Computed values

Q: What does HSE06 on r2SCAN geometries give for an O atom (bonded to 3 Ga; 2.30 Å from the defect) at interstitial H (charge +1; as a hydroxyl; nearest metals Ga at 2.3 Å, Ga at 2.3 Å, Ga at 2.5 Å, Ga at 3.3 Å and Ga at 3.3 Å) in amorphous oxide of Ga and Zn in the atomic ratio 5:1 (remark: such values missed their lab check; a learned potential made the glass)?
A: The C_Q (e²qQ/h) of ¹⁷O is 5.28 MHz.

Q: What does DFT (r2SCAN) give for an O atom (bonded to 2 In and 2 Zn; 3.95 Å from the defect) at an O vacancy (charge 0; the missing O was bonded to 3 In and 1 Zn; nearest metals In at 1.2 Å, In at 2.2 Å, In at 2.4 Å, Zn at 2.6 Å and In at 3.6 Å) in amorphous oxide of In and Zn in the atomic ratio 2:1 (remark: such values missed their lab check; a learned potential made the glass; it may ionize in a larger cell)?
A: The C_Q (e²qQ/h) of ¹⁷O is 3.37 MHz and the quadrupolar asymmetry is 0.48.

Q: What does HSE06 on r2SCAN geometries give for an O atom (bonded to 2 In and 2 Ga; to 1 In and 2 Ga without the defect; 2.95 Å from the defect) at an O vacancy holding one H (charge -1; as H on metal; the missing O was bonded to 3 In; nearest metals In at 1.8 Å, In at 2.3 Å, In at 2.5 Å, Zn at 2.9 Å and Ga at 3.0 Å) in non-crystalline In–Ga–Zn oxide with [In]:[Ga]:[Zn] = 2:3:1 (remark: such values missed their lab check; a learned potential made the glass; metals trap two of the electrons, and in HSE06 such forms are almost never as stable as charge +1)?
A: The C_Q (e²qQ/h) of ¹⁷O is -3.41 MHz.

Q: What does DFT (r2SCAN) give for an O atom (bonded to 2 In and 2 Ga; to 2 In and 1 Ga without the defect; 3.77 Å from the defect) at an O vacancy (charge +2; the missing O was bonded to 3 In and 1 Ga; nearest metals In at 2.3 Å, In at 2.3 Å, Ga at 2.5 Å, In at 2.9 Å and Ga at 3.6 Å) in amorphous oxide of In and Ga in the atomic ratio 1:2 (remark: such values missed their lab check; a learned potential made the glass; includes a lasting rearrangement of the glass)?
A: The C_Q (e²qQ/h) of ¹⁷O is 3.04 MHz and the quadrupolar asymmetry is 0.69.

Task: estimate the DFT (r2SCAN) result for an O atom (bonded to 3 In at 2.05 to 2.12 Å) in non-crystalline In–Ga–Zn oxide with [In]:[Ga]:[Zn] = 3:2:1 (melt-quench model no. 4, without defects) (remark: such values missed their lab check; a learned potential made the glass).
Answer: C_Q (e²qQ/h) of ¹⁷O 5.39 MHz and quadrupolar asymmetry 0.20

Task: estimate the DFT (r2SCAN) result for an O atom (bonded to 1 Ga and 2 Zn; 3.83 Å from the defect) at interstitial H (charge -1; as a hydroxyl; nearest metals Ga at 2.4 Å, Zn at 2.7 Å, Ga at 2.7 Å, Ga at 3.0 Å and Zn at 3.1 Å) in amorphous oxide of Ga and Zn in the atomic ratio 2:1 (remark: such values missed their lab check; a learned potential made the glass; metals trap two of the electrons; the sign means little, as η is near 1).
Answer: C_Q (e²qQ/h) of ¹⁷O -4.73 MHz and quadrupolar asymmetry 0.91

Q: What does HSE06 on r2SCAN geometries give for an O atom (of a hydroxyl; neighbours In at 2.09 Å (which has 7 O), In at 2.19 Å (6 O), In at 2.36 Å (6 O); H at 1.006 Å; 1.01 Å from the defect) at interstitial H (charge +1; as a hydroxyl; nearest metals In at 2.3 Å, In at 2.5 Å, In at 2.8 Å, In at 2.8 Å and In at 2.8 Å) in amorphous oxide of In and Ga in the atomic ratio 2:1 (remark: such values missed their lab check; a learned potential made the glass)?
A: The C_Q (e²qQ/h) of ¹⁷O is -4.41 MHz and the quadrupolar asymmetry is 0.74.